DFT results

monoclinic BaBiF₆ in C2/m
functional: rev-vdW-DF2
remark: doubtful: it relaxed to a cell whose proportions differ from the given one's by over 8%
DOS near EF (about ±0.2 eV): 0.448 states/eV per atom

cubic Laves phase ZrZn₂
functional: WC
DOS near EF (about ±0.2 eV): 1.265 states/eV per atom

monoclinic HfNb₂MoC₄ in C2/m, +1.5% uniaxial strain along [001]
functional: DFT (LDA)
DOS near EF (about ±0.2 eV): 0.406 states/eV per atom
strain energy: 3.168 meV atom⁻¹
axial stress under uniaxial loading (tensile positive): 6.356 GPa

monoclinic Co₃PdNi₄ in Cm
functional: HISS
DOS near EF (about ±0.2 eV): 0.225 states/eV per atom
DOS spin polarization near EF: -16.98 %
largest single-site spin moment (m_max): 2.268 Bohr magnetons

tetragonal SrNbPO₂ in P4/mmm
functional: LAK
DOS near EF (about ±0.2 eV): 0.058 states/eV per atom

FeCoNi4Zn2C2 in I4/mmm
functional: DFT (PBEsol)
DOS near EF (about ±0.2 eV): 0.542 states/eV per atom
modulus of rigidity (Hill average): 100.3 GPa
Young's modulus E in the Hill approximation: 263.1 GPa
second-order elastic constant C11: 325.6 GPa
second-order elastic constant C12: 227.9 GPa
second-order elastic constant C13: 123.5 GPa

ZrNbV2Ge2 in P4mm
functional: DFT (r2SCAN)
DOS near EF (about ±0.2 eV): 0.399 states/eV per atom

tetragonal Sr₂Ti₂Sb₂OF₂ in I4/mmm, +2.25% biaxial strain in the (001) plane
functional: DFT (PBEsol)
DOS near EF (about ±0.2 eV): 0.414 states/eV per atom
strain energy: 9.133 meV atom⁻¹
avg. in-plane stress (+ = tension): 3.307 GPa

La2Pd3CuAl4 in P-4m2
functional: rMS-RPBEl
remark: doubtful
DOS near EF (about ±0.2 eV): 0.693 states/eV per atom

trigonal ReTi₂S₂Se₄ in P3m1
functional: v2-sregTM
DOS near EF (about ±0.2 eV): 0.395 states/eV per atom

orthorhombic MnPt in Amm2
functional: DFT (r2SCAN)
remark: not the ground state
DOS near EF (about ±0.2 eV): 0.560 states/eV per atom
DOS spin polarization near EF: -37.57 %
largest single-site spin moment (m_max): 4.077 Bohr magnetons
observed: MnPt (ordered): ordered moment = 4.3 μB (for Mn, neutron diffraction)

TaRhAu in I4mm
functional: TPSS
DOS near EF (about ±0.2 eV): 0.590 states/eV per atom
Fermi-surface average of vF: 3.556 10⁵ m/s

trigonal ThCu₂Sb₂ in P3̄m1, +2.25% biaxial strain in the (0001) plane, other dimensions held
functional: OFR2
DOS near EF (about ±0.2 eV): 0.092 states/eV per atom
strain energy: 15.99 meV atom⁻¹
avg. in-plane stress (+ = tension): 4.559 GPa

monoclinic Ga₂In₂Se₃Te₃ in P2/m
functional: rVV10
DOS near EF (about ±0.2 eV): 0.362 states/eV per atom
modulus of rigidity (Hill average): 15.56 GPa
Young's modulus E in the Hill approximation: 41.08 GPa
ν (Hill average): 0.320

Mo₂GaC MAX phase
functional: DFT (LDA)
DOS near EF (about ±0.2 eV): 0.574 states/eV per atom

tetragonal BaAuPdGe₂ in I4̄m2
functional: TM
remark: doubtful: the cell isn't fully relaxed
DOS near EF (about ±0.2 eV): 0.552 states/eV per atom